Computed values

Rb3Co2Cl8 (R-3m) / r2SCAN+U+rVV10 / maximum local spin magnetic moment μ_spin within a sphere 2.71 μB
BaYAuS3 (Cmcm) / r2SCAN with spin–orbit coupling / spin-splitting energy ΔE (VB) 0.00 meV / VB spin-splitting coefficient α 0.00 eV Å / spin-orbit-induced spin splitting in the conduction band 0.00 meV / conduction-band spin-splitting coefficient α 0.00 eV Å
ε-vanadyl phosphate (Cc) / r²SCAN / electron effective mass 2.70 m_e
CrMoS4 (P-6m2) / r2SCAN+rVV10 / bulk elastic modulus 49 GPa